Crystal & System & Method & Remark & Result \\
\hline
an isolated pair of neutral B and Hg atoms & lowest electronic state found, relative to the separate atoms & scalar-relativistic Hartree-Fock & not checked against measurements & interaction energy (1.8 Å apart) 2.024 eV; interaction energy (2 Å apart) 0.883 eV; interaction energy (2.2 Å apart) 0.449 eV \\
single gas-phase pair of neutral Ge and Xe atoms & lowest electronic state found, relative to the separate atoms & scalar-relativistic Hartree-Fock & not checked against measurements & interaction energy (0.7 Å apart) 845.5 eV; interaction energy (0.8 Å apart) 517.3 eV; interaction energy (0.9 Å apart) 320.5 eV; interaction energy (1 Å apart) 205.5 eV; interaction energy (1.1 Å apart) 136.8 eV; interaction energy (1.2 Å apart) 93.90 eV \\
single gas-phase pair of neutral B and K atoms & lowest electronic state found, relative to the separate atoms & scalar-relativistic Hartree-Fock & not checked against measurements & interaction energy (0.7 Å apart) 119.1 eV; interaction energy (0.8 Å apart) 75.76 eV; interaction energy (0.9 Å apart) 48.15 eV; interaction energy (1 Å apart) 31.15 eV; interaction energy (1.1 Å apart) 20.80 eV; interaction energy (1.2 Å apart) 14.46 eV \\
single gas-phase pair of neutral Ga and Cd atoms & lowest electronic state found, relative to the separate atoms & scalar-relativistic ωB97M-V & not checked against measurements & interaction energy (0.3 Å apart) 9216.6 eV; interaction energy (0.35 Å apart) 6167.2 eV; interaction energy (0.4 Å apart) 4318.1 eV; interaction energy (0.45 Å apart) 3106.4 eV; interaction energy (0.5 Å apart) 2211.9 eV; interaction energy (0.6 Å apart) 1183.0 eV \\
single gas-phase pair of neutral Sc and Re atoms & lowest electronic state found, relative to the separate atoms & scalar-relativistic PBE0 & not checked against measurements & interaction energy (0.7 Å apart) 642.3 eV; interaction energy (0.8 Å apart) 371.6 eV; interaction energy (0.9 Å apart) 218.3 eV \\
an isolated pair of neutral Ga and Ag atoms & lowest electronic state found, relative to the separate atoms & scalar-relativistic PBE0 & not checked against measurements & interaction energy (0.7 Å apart) 665.7 eV; interaction energy (0.8 Å apart) 408.3 eV; interaction energy (0.9 Å apart) 257.6 eV; interaction energy (1 Å apart) 164.3 eV; interaction energy (1.1 Å apart) 103.5 eV; interaction energy (1.2 Å apart) 64.60 eV \\
single gas-phase pair of neutral Ga and Re atoms & lowest electronic state found, relative to the separate atoms & scalar-relativistic PBE0 & not checked against measurements; lacks spin-orbit coupling, which matters here & interaction energy (1 Å apart) 171.7 eV; interaction energy (1.1 Å apart) 108.4 eV; interaction energy (1.2 Å apart) 69.56 eV; interaction energy (1.3 Å apart) 44.88 eV; interaction energy (1.4 Å apart) 29.06 eV; interaction energy (1.5 Å apart) 18.13 eV \\
an isolated pair of neutral Mg and Mn atoms & lowest electronic state found, relative to the separate atoms & scalar-relativistic PBE0 & not checked against measurements & interaction energy (0.15 Å apart) 10312.5 eV; interaction energy (0.2 Å apart) 5876.7 eV; interaction energy (0.25 Å apart) 3707.0 eV; interaction energy (0.3 Å apart) 2520.7 eV; interaction energy (0.35 Å apart) 1712.3 eV; interaction energy (0.4 Å apart) 1184.0 eV \\
single gas-phase pair of neutral He and Mo atoms & lowest electronic state found, relative to the separate atoms & scalar-relativistic r2SCAN & not checked against measurements & interaction energy (1.3 Å apart) 6.193 eV; interaction energy (1.4 Å apart) 4.353 eV; interaction energy (1.5 Å apart) 2.990 eV; interaction energy (1.6 Å apart) 2.093 eV; interaction energy (1.8 Å apart) 1.096 eV; interaction energy (2 Å apart) 0.626 eV \\
single gas-phase pair of neutral Rh and Pb atoms & lowest electronic state found, relative to the separate atoms & scalar-relativistic r2SCAN & not checked against measurements & interaction energy (0.9 Å apart) 485.2 eV; interaction energy (1 Å apart) 307.6 eV \\
single gas-phase pair of neutral F and Ge atoms & lowest electronic state found, relative to the separate atoms & scalar-relativistic r2SCAN & not checked against measurements & interaction energy (0.15 Å apart) 9671.5 eV; interaction energy (0.2 Å apart) 5529.3 eV; interaction energy (0.25 Å apart) 3524.8 eV; interaction energy (0.3 Å apart) 2348.2 eV; interaction energy (0.35 Å apart) 1583.9 eV; interaction energy (0.4 Å apart) 1098.4 eV \\
single gas-phase pair of neutral Fe and Br atoms & lowest electronic state found, relative to the separate atoms & scalar-relativistic CCSD(T) & not checked against measurements; less sure, as one determinant describes the pair poorly & interaction energy (1.8 Å apart) -0.220 eV; interaction energy (2 Å apart) -2.076 eV \\
single gas-phase pair of neutral Ar and Pb atoms & lowest electronic state found, relative to the separate atoms & scalar-relativistic LDA & not checked against measurements; lacks spin-orbit coupling, which matters here & interaction energy (1 Å apart) 178.8 eV; interaction energy (1.1 Å apart) 120.4 eV; interaction energy (1.2 Å apart) 82.16 eV; interaction energy (1.3 Å apart) 56.40 eV; interaction energy (1.4 Å apart) 38.78 eV; interaction energy (1.5 Å apart) 26.65 eV \\
single gas-phase pair of neutral Ru and Ag atoms & lowest electronic state found, relative to the separate atoms & scalar-relativistic ωB97M-V & not checked against measurements & interaction energy (0.8 Å apart) 566.6 eV; interaction energy (0.9 Å apart) 337.4 eV; interaction energy (1 Å apart) 208.2 eV; interaction energy (1.1 Å apart) 132.2 eV; interaction energy (1.2 Å apart) 85.50 eV; interaction energy (1.3 Å apart) 55.52 eV \\
single gas-phase pair of neutral Xe and W atoms & lowest electronic state found, relative to the separate atoms & scalar-relativistic LDA & not checked against measurements; lacks spin-orbit coupling, which matters here & interaction energy (1.2 Å apart) 136.9 eV; interaction energy (1.3 Å apart) 92.50 eV; interaction energy (1.4 Å apart) 62.27 eV; interaction energy (1.5 Å apart) 41.95 eV; interaction energy (1.6 Å apart) 27.89 eV; interaction energy (1.8 Å apart) 12.06 eV \\
single gas-phase pair of neutral Sb and Cs atoms & lowest electronic state found, relative to the separate atoms & scalar-relativistic Hartree-Fock & not checked against measurements & interaction energy (1.4 Å apart) 77.49 eV; interaction energy (1.5 Å apart) 55.56 eV; interaction energy (1.6 Å apart) 39.91 eV; interaction energy (1.8 Å apart) 20.72 eV; interaction energy (2 Å apart) 11.02 eV; interaction energy (2.2 Å apart) 6.161 eV \\
an isolated pair of neutral Br and Ta atoms & lowest electronic state found, relative to the separate atoms & scalar-relativistic PBE0 & not checked against measurements; lacks spin-orbit coupling, which matters here & interaction energy (1.1 Å apart) 131.2 eV; interaction energy (1.2 Å apart) 85.84 eV; interaction energy (1.3 Å apart) 55.14 eV; interaction energy (1.4 Å apart) 34.85 eV; interaction energy (1.5 Å apart) 21.40 eV; interaction energy (1.6 Å apart) 12.40 eV \\
single gas-phase pair of neutral O and Ca atoms & lowest electronic state found, relative to the separate atoms & scalar-relativistic CCSD(T) & not checked against measurements & interaction energy (1.5 Å apart) -1.820 eV \\
single gas-phase pair of neutral P and Y atoms & lowest electronic state found, relative to the separate atoms & scalar-relativistic ωB97M-V & not checked against measurements & interaction energy (0.2 Å apart) 10789.9 eV; interaction energy (0.25 Å apart) 6618.9 eV; interaction energy (0.3 Å apart) 4314.1 eV; interaction energy (0.35 Å apart) 2974.1 eV; interaction energy (0.4 Å apart) 2146.4 eV; interaction energy (0.45 Å apart) 1578.3 eV \\
single gas-phase pair of neutral O and Rb atoms & lowest electronic state found, relative to the separate atoms & scalar-relativistic PBE0 & not checked against measurements & interaction energy (0.15 Å apart) 9843.6 eV; interaction energy (0.2 Å apart) 5726.0 eV; interaction energy (0.25 Å apart) 3688.4 eV; interaction energy (0.3 Å apart) 2440.7 eV; interaction energy (0.35 Å apart) 1664.4 eV; interaction energy (0.4 Å apart) 1170.7 eV \\
single gas-phase pair of neutral Na and Mg atoms & lowest electronic state found, relative to the separate atoms & scalar-relativistic ωB97M-V & not checked against measurements & interaction energy (0.35 Å apart) 907.1 eV; interaction energy (0.4 Å apart) 645.6 eV; interaction energy (0.45 Å apart) 475.8 eV; interaction energy (0.5 Å apart) 363.1 eV; interaction energy (0.6 Å apart) 234.4 eV; interaction energy (0.7 Å apart) 156.1 eV \\
single gas-phase pair of neutral Na and Ca atoms & lowest electronic state found, relative to the separate atoms & scalar-relativistic MP2 & not checked against measurements & interaction energy (0.125 Å apart) 11010.7 eV; interaction energy (0.15 Å apart) 8048.7 eV; interaction energy (0.2 Å apart) 4655.7 eV; interaction energy (0.25 Å apart) 2918.0 eV; interaction energy (0.3 Å apart) 1961.5 eV; interaction energy (0.35 Å apart) 1400.6 eV \\
an isolated pair of neutral In and Xe atoms & lowest electronic state found, relative to the separate atoms & scalar-relativistic ωB97M-V & not checked against measurements & interaction energy (0.8 Å apart) 759.4 eV; interaction energy (0.9 Å apart) 485.2 eV; interaction energy (1 Å apart) 310.1 eV; interaction energy (1.1 Å apart) 201.1 eV; interaction energy (1.2 Å apart) 133.5 eV; interaction energy (1.3 Å apart) 90.80 eV \\
single gas-phase pair of neutral Ne and Os atoms & lowest electronic state found, relative to the separate atoms & scalar-relativistic r2SCAN & not checked against measurements; lacks spin-orbit coupling, which matters here & interaction energy (0.9 Å apart) 128.3 eV; interaction energy (1 Å apart) 81.18 eV; interaction energy (1.1 Å apart) 51.36 eV; interaction energy (1.2 Å apart) 32.49 eV; interaction energy (1.3 Å apart) 20.71 eV; interaction energy (1.4 Å apart) 13.46 eV \\